Au6MgPd in I4/mmm, No. 139
functional: PET-OMat-S (machine-learned potential)
shear modulus (Hill average): 22.05 GPa
Young's modulus (Hill average): 62.44 GPa
elastic constant C11: 146.9 GPa
elastic constant C12: 115.9 GPa
elastic constant C13: 112.5 GPa
elastic constant C33: 138.1 GPa

Al6Co3Ni2Rh in I4/mmm, No. 139
functional: r²SCAN
remark: doubtful
shear modulus (Hill average): 110.1 GPa
Young's modulus (Hill average): 273.8 GPa
elastic constant C11: 340.0 GPa
elastic constant C12: 57.42 GPa
elastic constant C13: 127.8 GPa
elastic constant C33: 291.9 GPa

Sc3FeO6 in Cmc21
functional: PET-OMat-S (machine-learned potential)
remark: not the ground state
shear modulus (Hill average): 48.53 GPa
Young's modulus (Hill average): 131.4 GPa
Poisson's ratio (Hill average): 0.354
longitudinal speed of sound in a polycrystal: 7.168 km/s
transverse speed of sound in a polycrystal: 3.408 km/s
elastic Debye temperature: 507.2 K

Hf2Pd3Au4 in C2/m
functional: PET-MAD-S 1.6 (machine-learned potential)
shear modulus (Hill average): 50.71 GPa
Young's modulus (Hill average): 137.5 GPa
Poisson's ratio (Hill average): 0.356
longitudinal speed of sound in a polycrystal: 3.760 km/s
transverse speed of sound in a polycrystal: 1.779 km/s
elastic Debye temperature: 232.4 K

CrRu3V4 in P4/mmm, No. 123
functional: PET-OMat-S (machine-learned potential)
shear modulus (Hill average): 96.07 GPa
Young's modulus (Hill average): 253.4 GPa
elastic constant C11: 378.4 GPa
elastic constant C12: 155.2 GPa
elastic constant C13: 164.7 GPa
elastic constant C33: 370.3 GPa

Al5CoTi2 in P4/mmm, No. 123
functional: PET-OMat-S (machine-learned potential)
shear modulus (Hill average): 71.49 GPa
Young's modulus (Hill average): 178.1 GPa
elastic constant C11: 210.1 GPa
elastic constant C12: 61.11 GPa
elastic constant C13: 79.06 GPa
elastic constant C33: 191.4 GPa

AgCrHf2 in P4/mmm, No. 123
functional: MACE-MPA-0 (machine-learned potential)
shear modulus (Hill average): 38.60 GPa
Young's modulus (Hill average): 103.0 GPa
elastic constant C11: 171.9 GPa
elastic constant C12: 52.23 GPa
elastic constant C13: 89.89 GPa
elastic constant C33: 123.0 GPa

MoNi3Co2 in P-6m2
functional: MACE-MPA-0 (machine-learned potential)
shear modulus (Hill average): 76.05 GPa
Young's modulus (Hill average): 204.3 GPa
elastic constant C11: 331.1 GPa
elastic constant C12: 199.4 GPa
elastic constant C13: 131.9 GPa
elastic constant C33: 369.9 GPa

Hg2STe3Zn2 in R3m, No. 160
functional: PET-OMAD-S (machine-learned potential)
shear modulus (Hill average): 14.84 GPa
Young's modulus (Hill average): 40.19 GPa
elastic constant C11: 64.60 GPa
elastic constant C12: 33.89 GPa
elastic constant C13: 33.46 GPa
elastic constant C33: 86.51 GPa

Ba2Ir3Pt in C2/c, No. 15
functional: PET-OMat-S (machine-learned potential)
shear modulus (Hill average): 44.61 GPa
Young's modulus (Hill average): 118.7 GPa
highest zone-centre vibration of the computed cell: 143.8 cm⁻¹
energy relative to the R-3m order: -4.087 meV/atom
Poisson's ratio (Hill average): 0.330
longitudinal speed of sound in a polycrystal: 3.589 km/s

Cu2DyLaSi2 in P-3m1, No. 164
functional: SevenNet-0 (machine-learned potential)
shear modulus (Hill average): 30.70 GPa
Young's modulus (Hill average): 82.36 GPa
elastic constant C11: 147.3 GPa
elastic constant C12: 75.14 GPa
elastic constant C13: 69.58 GPa
elastic constant C33: 89.19 GPa

W2RuAl3 in R-3m
functional: SevenNet-0 (machine-learned potential)
shear modulus (Hill average): 71.09 GPa
Young's modulus (Hill average): 190.1 GPa
elastic constant C11: 287.9 GPa
elastic constant C12: 143.7 GPa
elastic constant C13: 148.6 GPa
elastic constant C33: 287.8 GPa